Simulation summary

We ran DD-RSH-CAM on In on Zn's site in zinc-blende ZnS in F-43m (remark: a lower state may be missing; a further charge may be stable; this method missed its lab check) and found that its highest stable charge is 1 e and its lowest stable charge is -1 e.